Simulation summary

Compound, Symmetry, System, Method, Remark, Result
SiSn, Pm, -, PET-OMAD-S (machine-learned potential), -, atomic volume 26.7 Å³ per atom
AgInP2C2, P-3m1, at 3 GPa, PW91, -, DOS within ~0.2 eV of EF 0.201 states/eV per atom
HfZrTi2Si4, Pm, +1.2% biaxial strain in the (001) plane, PW91, -, computed energy band gap 0.00 eV
Zr7Co6, R-3m, on the lattice of Nb7Co6, DFT-PBEsol, -, DOS within ~0.4 eV of EF 0.884 states/eV per atom
SnGe2SiO8, Cmmm, -, WC, doubtful: it includes the strain energy of another functional's geometry, enthalpy of formation -1.93 eV atom⁻¹
PtSiCSn, R3m, at 16 GPa, optB88-vdW, -, lowest q = 0 optical phonon frequency ν_opt (minus sign if imaginary) 83.96 cm⁻¹
ScTaGe2Te2, P4mm, -, PET-OMat-S (machine-learned potential), -, bulk elastic modulus 84 GPa
KLaSn2O6, P4/mmm, +0.8% biaxial strain in the (001) plane, mBJ, -, computed Eg^dir 3.203 eV
Si2GeSn, R3m, -1.5% biaxial strain in the (10-10) plane, PET-MAD-S 1.6 (machine-learned potential), -, total energy per atom referenced to zero strain 4.225 meV per atom; mean in-plane stress σ∥ (positive = tensile) -1.992 GPa
ZrSiCSn, P3m1, -, DFT-PBEsol, -, DOS within ~0.4 eV of EF 0.592 states/eV per atom
BiAlSb2Te6, R3m, -, r2SCAN+rVV10, doubtful: it includes the strain energy of another functional's geometry, enthalpy of formation -0.23 eV atom⁻¹
Mg3ZnS4, Pm-3m, -, r2SCAN0, "doubtful: the step to a band edge, which was taken from another method's bands, may not hold here", computed Eg^dir 2.447 eV